Within r²SCAN, an orthorhombic perovskite AlO3Sc(001) slab is found to have a surface energy γ of 0.83 J/m². trigonal TlOsO3 (thallium osmium oxide) (P-31c) was studied in r²SCAN, where its atomic volume equals 17.3 Å³/atom. Within PBEsol+DMFT at 600 K with a fixed double counting, paramagnetic, Co5Ni2 (C2/m) is found to have a DMFT spectral gap in the paramagnetic state of 0.0 eV, a DMFT mass enhancement of 2.28, a DMFT Sommerfeld coefficient C_el/T per formula unit of 113.3 mJ/(mol K²), a largest single-axis instantaneous local moment from dynamical mean-field theory of 1.65 μB and a largest PM-state long-lived site magnetic moment along one axis calculated with DMFT of 0.90 μB. InZrTaN4 (Imma) was studied in r²SCAN, where its ΔH_f equals -1.10 eV atom⁻¹. orthorhombic Mn2O6SiSn (Pna21) was studied in r²SCAN+U+rVV10, where its ΔH_f equals -2.28 eV atom⁻¹. Within r²SCAN+rVV10, B2O2S (P21/c) is found to have a ΔH_f of -1.81 eV atom⁻¹. Within r²SCAN, monoclinic NbV3S8 (niobium vanadium sulfide) (Cm) is found to have a bulk elastic modulus of 30 GPa. triclinic Ge2O5W (P1) was studied in r²SCAN, where its atomic volume equals 14.9 Å³/atom. an orthorhombic AsGa2Sb(120) slab (Pna21) was studied in r²SCAN+rVV10, where its surface energy γ equals 0.65 J/m². Within r²SCAN, the (100) surface of ZnAl2Se4 (I-4) is found to have an ionization energy of 6.11 eV. hexagonal Fe2Ir3B (iron iridium boride) (P63/mmc) was studied in r²SCAN, where its maximum local moment m_max equals 3.11 μB, its volume magnetization μ_0M equals 0.00 T, its absolute DOS spin polarization at E_F equals 0.00 % and its energy advantage of parallel spin alignment over the best alternative arrangement equals -107 meV per magnetic atom. Within r²SCAN+rVV10, triclinic In2RuMoSe6 (indium ruthenium molybdenum selenide) (P1) is found to have a ΔH_f of -0.59 eV atom⁻¹. Within r²SCAN, cubic Mn3GaN (manganese gallium nitride) (Pm-3m) is found to have a stabilisation energy of non-collinear magnetic order with respect to the lowest-energy collinear order of 44.2 meV per magnetic atom, a noncollinear stabilization energy with the crystal structure held fixed of 56.6 meV per magnetic atom, an E(lowest coplanar or collinear) − E(noncoplanar) of 0.0 meV per magnetic atom, an E(trial's own order) − E(lowest order found, collinear or not) of 72.8 meV per magnetic atom, an angle between the nearest non-collinear spins of 120 ° and a m_net per magnetic atom (spins free to rotate) of 0.00 μB. Within G₀W₀@r²SCAN, before the exciton, orthorhombic HgO7Sb2Sr (Imma) is found to have a calculated G0W0 band gap without excitonic effects of 2.40 eV. Sc8FeRu3Cd4 (Pm-3m) was studied in r²SCAN, where its calculated E_g equals 0.00 eV. Within r²SCAN, a monoclinic Ga5Ge7H41K12(210) slab (Pm) is found to have a surface energy γ of 0.13 J/m². Within r²SCAN, monoclinic F8GeIr (C2/c) (remark: the magnetic order is undecided) is found to have a maximum local moment m_max of 0.44 μB, a volume magnetization μ_0M of 0.09 T and an energy advantage of parallel spin alignment over the best alternative arrangement of 0.0 meV per magnetic atom. Within r²SCAN, the (100) face of tetragonal CaCuN (calcium copper nitride) (P42/mmc) is found to have a surface energy γ of 1.41 J/m². LiZn2AlTe4 (I-42m) was studied in r²SCAN+rVV10, where its theoretical density equals 4.88 g/cm³, its energy above the lowest-energy combination of other phases equals 8 meV per atom and its energy of cohesion equals 3.02 eV atom⁻¹. monoclinic RhVS4 (rhodium vanadium sulfide) (P21/m) was studied in r²SCAN+rVV10, where its theoretical density equals 4.64 g/cm³, its energy above the lowest-energy combination of other phases equals 115 meV per atom, its energy of cohesion equals 4.57 eV atom⁻¹ and its density of states at the Fermi level equals 0.17 per eV per atom. Within GGA-PBEsol, tetragonal W19MoSi4 (tungsten molybdenum silicide) (P4/mmm) is found to have an atomic volume of 15.1 Å³/atom. Within r²SCAN, orthorhombic K4LiSn2N3 (potassium lithium tin nitride) (P212121) is found to have a theoretical density of 2.57 g/cm³, an energy above the lowest-energy combination of other phases of 56 meV per atom and an energy of cohesion of 2.82 eV atom⁻¹. hexagonal LiZr6TiB16 (lithium zirconium titanium boride) (P6/mmm) was studied in r²SCAN, where its atomic volume equals 10.0 Å³/atom. Within r²SCAN, the (102) face of tetragonal LaMnCoSi2 (lanthanum manganese cobalt silicide) (P4/nmm) is found to have a surface energy γ of 1.44 J/m².